DFT results

| compound | space group | system | method | remark | result |
|---|---|---|---|---|---|
| monoclinic CaSb₂O₄ | C2/m, no. 12 | (100) surface, terminated by Sb over SbO₂, from the bulk band edges | r2SCAN+rVV10 | - | ionization energy 5.2 eV |
| rhombohedral Ba₃In₄O₉ | R32, no. 155 | O monovacancy | DD-RSH-CAM | further charges may be stable; The perfect crystal gains by a distortion that a defect or a carrier set off in another calculation, so it is probably unstable at 0 K, and these numbers are for the undistorted form | transition level above valence band (+2/+1) 3.39 eV; transition level below conduction band (+2/+1) 0.73 eV; transition level above valence band (+1/0) 3.51 eV; transition level below conduction band (+1/0) 0.61 eV |
| trigonal Ba₅Ta₄O₁₅ | P3̄m1, no. 164 | - | r2SCAN with HSE06 band edges | only lower bounds | p type limit above valence band 1.29 eV; n type limit below conduction band 0.07 eV |
| Np(P2S6)2 | I41/a | (100) surface, ending in PS over S | DFT-r2SCAN | - | outer atoms move out from slab middle (S) -0.15 Å; outer atoms move out from slab middle (P) -0.14 Å |
| cubic SiC | F4̄3m, no. 216 | P interstitial migration, 3C, charge state +1, unpaired electrons: 2 | DFT-HSE06 | If the spin changes on the way, to 0 unpaired electrons, the barrier in HSE06 could be as low as 2.20 eV | migration barrier (in all three dimensions) 2.33 eV |
| orthorhombic Ba₂PdO₃ | Immm, no. 71 | (110) surface, terminated by a half layer of O over Ba₂PdO₂ | DFT-r2SCAN | - | work function 3.5 eV |
| orthorhombic Li₂CdSnS₄ | Pmn2₁, no. 31 | N incorporated on the S sublattice, crystallographic site 2a located at 0, 0.68, 0.63 | r2SCAN with HSE06 band edges | - | unpaired electrons (charge +3) 0.00; unpaired electrons (charge +2) 1; unpaired electrons (charge +1) 0.00; unpaired electrons (charge 0) 1; unpaired electrons (charge -1) 0.00 |
| V0.75Al1.25O3 | C2/c | random alloy | r2SCAN+U | - | mixing energy 35.4 meV/atom; interaction parameter 0.378 eV per shared site; density 4.36 g/cm³; volume above Vegard's law 0.6 % |
| Ca2BiF | P21/c | O on Bi's site | r2SCAN+rVV10 with HSE06 band edges | - | transition level above valence band (+1/0) 1.00 eV; transition level below conduction band (+1/0) 0.56 eV; transition level above valence band (0/-1) 1.13 eV; transition level below conduction band (0/-1) 0.43 eV |
| LuY3O6 | C2 | Zr on Y's site, site 4c at 0.22 0.53 0.47 | r2SCAN with HSE06 band edges | - | unpaired electrons (charge +1) 0.00; unpaired electrons (charge 0) 1; unpaired electrons (charge -1) 0.00 |
| Ti2CoPd | P4/mmm | (100) surface, ending in half a plane of Ti over CoPd | DFT-r2SCAN | - | surface energy 2.5 J/m2 |
| monoclinic NdP₅ | P2₁/m, no. 11 | (010) surface, terminated by a half layer of NdP over P | DFT-r2SCAN | - | surface energy 0.9 J/m2 |
| monoclinic OsSbSe | P2₁/c, no. 14 | N incorporated on the Se sublattice | DFT-HSE06 | further charges may be stable | transition level above valence band (+2/+1) 0.23 eV; transition level below conduction band (+2/+1) 1.56 eV; transition level above valence band (+1/-1) 0.68 eV; transition level below conduction band (+1/-1) 1.11 eV |
| antiperovskite Fe₃PdN | - | (110) surface, terminated by a half layer of Fe over FePdN | DFT-r2SCAN | - | tensile surface stress averaged over directions 0.3 N/m |
| Ca3GeSe4 | Pmm2 | Ca migration by the vacancy mechanism, charge: 2, path: the easiest | r2SCAN+rVV10 on a learned potential's paths | - | migration barrier 1.29 eV |
| tetragonal Ca₅Bi₃F | I4/mcm, no. 140 | H interstitial, in the growth regime where the defect forms most readily | r2SCAN+rVV10 with HSE06 band edges | - | formation energy with Fermi level in mid gap 0.59 eV |